Computed values

- monoclinic ZrO2 (P2_1/c, No. 14), Hf–Cl complex (Hf_Zr–Cl_O), charge +1, on the O site with 3 Zr at 2.05 to 2.16 Å: r²SCAN (remark: such values missed their lab check, which had only other elements) Zr 3d initial-state CLS (binding-energy scale, perfect-crystal reference) of one atom at a distance of 3.0 Å from the defect centre 0.40 eV, Zr 3d initial-state CLS (binding-energy scale, perfect-crystal reference) of one atom at a distance of 3.1 Å from the defect centre 0.20 eV, Zr 3d initial-state CLS (binding-energy scale, perfect-crystal reference) of one atom at a distance of 3.5 Å from the defect centre 0.22 eV, Zr 3d initial-state CLS (binding-energy scale, perfect-crystal reference) of one atom at a distance of 4.4 Å from the defect centre 0.26 eV